When the band of the antisymmetric Al-N stretch of NH bonded to three Al (mixed with the skeletal bend at NH bonded to three Al; one mode per cell) at the reacting site after the step N-H* + HfCl4 → N-HfCl3* + HCl on AlN(10-10) with 1 ML NH2 atop surface Al and 1 ML H atop surface N (one per site) (in-plane cell area of 0.9 nm²) is calculated with r2SCAN+rVV10 (remark: noisy force constants; the product may have lower forms; less sure, as it couples to atoms that were held), the ν̃_harm is 700 cm⁻¹.
We ran PBEsol on the band of the Si-O stretch of OH bonded to Hf and Si (mixed with the motion of the slab's own bonds; one mode per cell) at the reacting site after the step Hf-O-H* + ZrCl4 → Hf-O-ZrCl3* + HCl (earlier: HfCl4 binds at O-H and loses Cl as HCl, then H2O replaces the grafted group's Cl with OH, releasing HCl (three times)) on OH-terminated α-cristobalite SiO2(101) with 4.9 single Si-OH groups per nm² (in-plane cell area of 1.6 nm²) (remark: such values missed their lab check in r2SCAN+rVV10; the product may have lower forms; less sure, as it couples to atoms that were held) and found that its ν̃_harm is 802 cm⁻¹.
We ran rev-vdW-DF2 on the band of the bend of SiH bonded to three Si (4 modes per cell) at the reacting site after the step SiH3CH3(g) → SiH2CH3* + H* (at two bonded surface atoms (bare Si and bare Si)) on otherwise H-covered Si(110) (1.3 nm² cell) (remark: the product may have lower forms) and found that its ω_harm (intensity-weighted mean) is 619 cm⁻¹.
We ran r2SCAN+rVV10 on a gain peak (mostly the symmetric N-H stretch of hydrogen-bonded NH2 bonded to Si) in the infrared difference spectrum (after less before, reacting groups only, field normal to the surface, 20 cm-1 line width) of the step N-H* + HfCp(NMe2)3 → N-Hf(C5H5)(NMe2)2* + HNMe2 on β-Si3N4(0001) (NH2: 6.0 nm⁻², NH: 6.0 nm⁻²) (in-plane cell area of 1.5 nm²) (remark: such values missed their lab check in r2SCAN+rVV10; the product may have lower forms) and found that its ν̃_harm is 3438 cm⁻¹.